Calculated properties

Within HSE, In on Si's site next to P on Si's site in diamond cubic Si [Fd-3m] (remark: shallow levels aren't counted) is found to have a most favorable charge state for all E_F from VBM to CBM of 0 e.